crystal, symmetry, system, functional, result
Y3Rh2Ag(1 0 1) surface, P4/mmm, 9.7 Å film, r²SCAN, work function 3.3 eV
D022 niobium trialuminide, -, "Be_Al center (site 1 of 2), 16.7% Be", AM05, density of states within about 0.4 eV of the Fermi energy 0.323 states/eV per atom
Zr6GeSb2(10-10) surface, P-62m, 19.5 Å film, HSE06, density of states within about 0.2 eV of the Fermi energy 0.459 states/eV per atom
KNaLaNbO5(1 0 0) surface, P4/nmm, 8.6 Å film, HSE06, computed Eg^dir 4.088 eV